DFT results

r2SCAN predicts that Ag2O(SeO4) [Pnnm] has an energy above the ground-state hull of 95 meV per atom, a crystal binding energy relative to isolated atoms of 3.19 eV per atom and a D_calc of 4.58 g/cm³.